{"compound": "clean Si-Co-Si trilayer-terminated CoSi2(111)", "system": "N atom (bonded to 2 H and C, and to Si of the surface) of intact adsorbed tBuNH2, coverage 0.91 per nm²", "method": "r²SCAN ΔSCF on r²SCAN+rVV10 geometries", "remark": "not checked against measurements", "core-level N 1s binding-energy shift (relative to N bonded to 2 H and C in gaseous tBuNH2, after adding the adsorbate-free surface's work function) [eV]": 1.00, "initial-state part of the N 1s shift (relative to N bonded to 2 H and C in gaseous tBuNH2, after adding the adsorbate-free surface's work function) [eV]": 3.97, "final-state (screening) part of the N 1s shift (relative to N bonded to 2 H and C in gaseous tBuNH2, after adding the adsorbate-free surface's work function) [eV]": -2.97}
{"compound": "amorphous HfO2 surface at a coverage of 6.7 OH per nm²", "system": "N atom (bonded to 2 H and N, and to Hf of the surface) of intact adsorbed N2H4, coverage 0.84 per nm²", "method": "HSE06 ΔSCF on r²SCAN+rVV10 geometries", "remark": "not checked against measurements; one small patch, and a learned potential made the glass", "N 1s XPS chemical shift referenced to the N atom bonded to N and 2 H in the free N2H4 molecule [eV]": 0.02}